DFT results

| Crystal | Method | Separation work [J/m²] | Closest atomic contact across the interface [Å] | Interfacial dipole shift [eV] |
|---|---|---|---|---|
| Immm CsS (011) deposited on Pnma SrY₂O₄ (100) | r2SCAN+rVV10 | 0.481 | 2.92 | -0.255 |